Computed values

Q: What does DFT (PBEsol) give for TiCr₂ (Fd3̄m, #227)?
A: The density of states within about 0.2 eV of the Fermi level is 0.545 states/eV per atom.

Q: What does SCAN give for TiZrCN (P4mm)?
A: The calculated band gap is 0.00 eV.

Task: estimate the DFT-LDA result for TaW₅Mo₄ (P4/mmm, #123) (remark: doubtful: it includes the strain energy of another functional's geometry).
Answer: formation energy -0.02 eV per atom

Q: What does r2SCAN+SOC give for La₄IrRh₃Au₂ (Cm, #8) (+0.75% uniaxial deformation along [100])?
A: The density of states within about 0.2 eV of the Fermi level is 0.613 states/eV per atom.

Task: estimate the PET-MAD-S 1.6 (machine-learned potential) result for Mg₅Ag₆Ga (Immm, #71).
Answer: bulk modulus 70 GPa

Task: estimate the vdW-DF2 result for Zr₈Co₃Cu (C222, #21) (ε_biax = -0.5% in the (010) plane).
Answer: density of states within about 0.4 eV of the Fermi level 1.362 states/eV per atom, energy relative to the unstrained cell 0.288 meV/atom and mean in-plane stress, positive in tension -0.391 GPa

Q: What does HSE06+D3 give for Ga₇AlSe₅S₃ (P3m1, #156)?
A: The volume is 24.0 Å³ per atom.

Task: estimate the HSE06 hybrid DFT result for Cs₃MnO₄ (I4̄2m, #121) (in the Cs₃ReO₄ lattice).
Answer: calculated band gap 3.67 eV

Task: estimate the MACE-MPA-0 (machine-learned potential) result for La₂Ga₂ZnCd (P3̄m1, #164) (remark: without LO-TO splitting).
Answer: highest zone-center phonon 181 cm⁻¹

Task: estimate the BEEF-vdW result for Pt2F5 (C2/c) (remark: doubtful: it includes the strain energy of another functional's geometry).
Answer: formation energy -0.98 eV per atom

Task: estimate the rMS-RPBEl result for CaPt₃Si₂ (P6/mmm, #191).
Answer: volume 16.9 Å³ per atom

Q: What does DFT (PBEsol) give for GdCu₂ (Imma, #74)?
A: The magnetic moment is 2.39 μB per atom.

Task: estimate the MACE-MPA-0+D3(BJ) (machine-learned potential) result for C₂N₂Te (Cmce, #64) (remark: doubtful: it relaxed to a cell whose proportions differ from the given one's by over 8%).
Answer: volume 24.6 Å³ per atom

Task: estimate the MACE-MPA-0+D3(BJ) (machine-learned potential) result for Cs2BaGe2Te4 (C2/m).
Answer: formation energy -0.79 eV per atom

Task: estimate the r2SCAN meta-GGA result for Cs₂PdCdBr₆ (I4/mmm, #139) (remark: doubtful: two programs disagree under PBEsol).
Answer: reflectance at 589 nm 18.76 %

Q: What does DD-RSH-CAM give for Mg2GaAl3O8 (R3m)?
A: The calculated band gap is 7.50 eV.

Q: What does HSE06 hybrid DFT give for Be2SnSiPAs3 (P1)?
A: The volume is 19.8 Å³ per atom.

Q: What does TPSS give for MnIrCoSn (F4̄3m, #216)?
A: The magnetic moment is 1.26 μB per atom.

Task: estimate the DFT (PBEsol) result for FeRh₂Al (P4/mmm, #123) (↑↑↓ spin order).
Answer: magnetic moment 0.37 μB per atom

Task: estimate the PET-OMat-S (machine-learned potential) result for AuAg₂ (Immm, #71).
Answer: volume 17.8 Å³ per atom

Task: estimate the r2SCAN+D3(BJ) result for VSe₃ (Cmcm, #63) (under 1 GPa pressure).
Answer: volume 19.0 Å³ per atom

Task: estimate the r2SCAN meta-GGA result for LaNb₂Al₄ (I4/mmm, #139).
Answer: bulk modulus 105 GPa

Q: What does DFT (PBEsol) give for SrCu (Pm3̄m, #221)?
A: The longitudinal speed of sound in a polycrystal is 3.437 km/s, the transverse speed of sound in a polycrystal is 1.940 km/s and the elastic Debye temperature is 219.3 K.

Task: estimate the DFT (PBEsol) result for TaRh₃ (P6₃/mmc, #194).
Answer: density of states within about 0.2 eV of the Fermi level 0.646 states/eV per atom, shear modulus (Hill average) 151.0 GPa, Young's modulus (Hill average) 386.5 GPa, elastic constant C11 504.7 GPa, elastic constant C12 185.9 GPa and elastic constant C13 174.8 GPa